First-principles data

With LDA, we obtain for bilayer HfS₂ (antiparallel, midway between AbC AcB and AbC BaC) (registry given bottom first, anions in caps, symmetric dual-gate FET doping, electronic T = 300 K, frozen ions) (remark: not checked against measurements) an electronic free energy relative to AbC AcB stacking with 3×10¹³ holes per cm² of 10.26 meV per unit cell, an electronic free energy relative to AbC AcB stacking with 1×10¹³ holes per cm² of 10.49 meV per unit cell, an electronic free energy relative to AbC AcB stacking with 0.3×10¹³ holes per cm² of 10.52 meV per unit cell, an electronic free energy relative to AbC AcB stacking with no carriers of 10.54 meV per unit cell, an electronic free energy relative to AbC AcB stacking with 0.3×10¹³ electrons per cm² of 10.57 meV per unit cell and an electronic free energy relative to AbC AcB stacking with 1×10¹³ electrons per cm² of 10.59 meV per unit cell.